Simulation summary

With PBEsol on HSE06 geometries, we obtain for the N_O-Va_La associate in A-lanthanum oxide (charge -3, spin 1/2, on the O site with 6 La at a mean 2.73 Å, about C1 symmetry, nucleus: La with 6 O at 2.38 to 2.75 Å and 1 N at 2.74 Å, 2.74 Å from the atom with the most spin, mean of 2 alike) (remark: the isotropic part lacks core polarization) an isotropic ¹³⁹La hyperfine coupling a of -12.6 MHz and an axial ¹³⁹La hyperfine coupling b (A∥ = a + 2b) of 1.74 MHz.